With rev-vdW-DF2, we obtain for Ru(CH2CHCHCH)(a) → Ru(a) + CH2CHCHCH(a) on the (0001) face of ruthenium a Ru-C bond length in the transition state (breaking bond) of 3.05 Å, a magnitude of the TS imaginary frequency with the slab atoms held fixed of 192 1/cm, a transition-state net Bader charge of the adsorbate of -0.77 e and a ZPE difference between transition state and initial state of -0.11 eV.

Calculations on the reaction Ru(CH3)Cl3* + H* → RuCl3* + CH4* on Al-terminated RuAl(100) with rev-vdW-DF2 yield a Ru-C bond length in the transition state (breaking bond) of 2.25 Å, a TS C···H distance (bond formation) of 1.49 Å, a magnitude of the TS imaginary frequency with the slab atoms held fixed of 735 1/cm, a transition-state net Bader charge of the adsorbate of -2.57 e and a ZPE difference between transition state and initial state of 0.03 eV.